First-principles data

We ran HISS on a three-Ga-backed N dangling-bond trap near the HfO2-on-GaN(0001) interface (1.2 Å into the GaN from interface 2, the N face, (000-1), of GaN against HfO2, total charge +1, reaction: among the atoms of N-H + H on an anion, a step that breaks N-H and O-H and forms N-H and O-H) (remark: one path at one site in one model; a more direct path may be much lower; not checked against measurements) and found that its energy of the transition state measured from the separated neutral dangling bond, H<sub>2</sub> gas molecule and hole at the top of the GaN valence band is -3.08 eV.